Simulation summary

According to r²SCAN, NaHf$_2$ZrN$_4$ (R3m) has a formation energy of -1.68 eV/atom.
According to r2SCAN+rVV10, Ca$_2$AgGaTe$_4$ (I$\bar{4}$2m) has a net magnetic moment of 0.00 μB/atom.
According to r2SCAN+rVV10, Cu$_2$CdSnTe$_2$S$_2$ (Fmm2) has a volume of 25.1 Å³/atom.
At the full matrix elements in PBEsol, on HSE06's bands level, AlS (P63/mmc) shows a hole mobility from full matrix elements of 27 cm²/(V s).